Calculated properties

YHfZr7Al3 (P21/m) by DFT-r2SCAN → work of adhesion to MgO(001) (r2SCAN) 1.09 J m⁻²
Pm-3m YMg(100) on Cmcm SnSe(010) by r²SCAN+rVV10 (remark: this method failed a lab check: work of separation) → work of interfacial separation 2.88 J m⁻²
Fm-3m Ar(110) on I-42d CuGaS2(110) by r²SCAN+rVV10 → work of interfacial separation 0.177 J m⁻², smallest cross-interface atomic separation 3.40 Å, interfacial dipole -0.283 eV
TeO2(101) [P41212] with a CuI(110) [F-43m] overlayer by r²SCAN+rVV10 → work of interfacial separation 0.206 J m⁻², smallest cross-interface atomic separation 1.94 Å, interfacial dipole 0.646 eV
silicon dioxide(311) surface (Fd-3m) by DFT-r2SCAN (remark: may be polar) → surface energy per unit area 1.4 J m⁻² [expt.: SiO2 (amorphous): mean surface energy = 0.26 J/m² (296 K, total surface energy (enthalpy), heat of solution)]
MoB2(10-14) [R-3m] contact on CaS(100) [Fm-3m] by r²SCAN+rVV10 with HSE06 band edges (remark: this method failed a lab check: a barrier's change between two metals on one substrate) → n-type SBH 1.23 eV, p-type SBH 2.17 eV
Na3P(0001) [P63/mmc] with a Li3P(10-10) [P63/mmc] overlayer, fit 2 by r²SCAN+rVV10 → work of interfacial separation 0.720 J m⁻², smallest cross-interface atomic separation 2.46 Å, interfacial dipole 0.120 eV
PbHfO4 (P21212) by DFT-HSE06 → theoretical bandgap energy 2.7 eV
RbTmS2(10-14) [R-3m]/Mg2PN3(100) [Cmc21] heterointerface by r²SCAN+rVV10 with HSE06 band edges (remark: 4f levels left out) → valence-band offset (RbTmS2 minus Mg2PN3) -0.300 eV, conduction-band offset (RbTmS2 minus Mg2PN3) -2.27 eV
AlGaN2(010) [Pmc21] [wurtzite (10-10)] with a SnO2(100) [P42/mnm] overlayer, fit 2 by r²SCAN+rVV10 → work of interfacial separation 1.32 J m⁻², smallest cross-interface atomic separation 1.88 Å, interfacial dipole 0.900 eV
PtS(110) [P42/mmc] with a Mg2SiO4(100) [Pnma] overlayer by r²SCAN+rVV10 → work of interfacial separation 1.41 J m⁻², smallest cross-interface atomic separation 2.21 Å, interfacial dipole -2.41 eV
RuAl(110) on a LaAlO3(11−20) substrate by r²SCAN+rVV10 → equilibrium interface separation deq 1.61 Å